First-principles data

With GGA-PBE, we obtain for a 2D sheet of W2SeTe3 (+3% uniaxial strain in its plane, at right angles to a shortest lattice vector) a min. optical phonon freq. at Γ (imag. as negative) of 69.98 cm⁻¹.